Simulation summary

r²SCAN gives wurtzite aluminum nitride in P63mc, No. 186 a m*_e along the lightest axis of 0.31 m_0, an electron effective mass in the heaviest direction of 0.32 m_0, a DOS effective mass of electrons m_de of 0.31 m_0, a CB to CB+1 separation ΔE at the CBM k-point of 2.65 eV, a smallest splitting between the lowest and next conduction bands near the conduction band minimum of 2.56 eV and a m_h* along the lightest direction of 0.42 m_0. r²SCAN predicts that BeTe in F-43m has a m*_e along the lightest axis of 0.38 m_0, an electron effective mass in the heaviest direction of 0.38 m_0, a DOS effective mass of electrons m_de of 1.07 m_0, a CB to CB+1 separation ΔE at the CBM k-point of 0.64 eV, a smallest splitting between the lowest and next conduction bands near the conduction band minimum of 0.63 eV and a m_h* along the lightest direction of 0.41 m_0.